Simulation summary

formula; space group; system; method; average outward displacement of the defect's nearest neighbors [Å]; max. displacement of host atoms [Å]
Hf3TiIr12; P4/mmm; neutral Ir vacancy (site 4 of 5), 32-atom cell; r²SCAN; -0.021; 0.094
BaLaO; P4/nmm; neutral La-on-Ba antisite, 24-atom cell; r²SCAN; -0.035; 0.098
Nb5Te; No. 65; neutral tellurium-site vacancy (V_Te), 24-atom simulation cell; r²SCAN; -0.051; 0.144
Mo2Hf2C3; No. 2; neutral carbon-site vacancy (V_C) (next to 4 Hf and 2 Mo), 35-atom simulation cell; r²SCAN; 0.053; 0.083
In3AgAu12; No. 38; neutral indium-site vacancy (V_In) (site 2 of 2), 32-atom simulation cell; r²SCAN; -0.060; 0.123
B5PAs3Sb; No. 160; neutral boron-site vacancy (V_B) (next to 1 As and 3 Sb), 40-atom simulation cell; r²SCAN; -0.045; 0.070
Mg12InSn3; P4/mmm; neutral Mg vacancy (site 5 of 5), 32-atom cell; r²SCAN; -0.042; 0.144
GaPt2SrGe; No. 129; neutral platinum-site vacancy (V_Pt) (4-fold site), 30-atom simulation cell; r²SCAN; -0.044; 0.123
AuGdBaSe3; No. 63; neutral selenium-site vacancy (V_Se) (next to 2 Au, 2 Ba and 2 Gd), 36-atom simulation cell; GGA-PBEsol; -0.249; 0.828
NiIr3; No. 187; neutral iridium-site vacancy (V_Ir) (next to 12 Ir), 36-atom simulation cell; r²SCAN; -0.055; 0.066
GaAlS3; P1; neutral Al vacancy (4-fold site), 30-atom cell; r²SCAN; -0.043; 0.704
NiZr3Hf3Sb2; No. 157; neutral antimony-site vacancy (V_Sb), 27-atom simulation cell; r²SCAN; -0.024; 0.081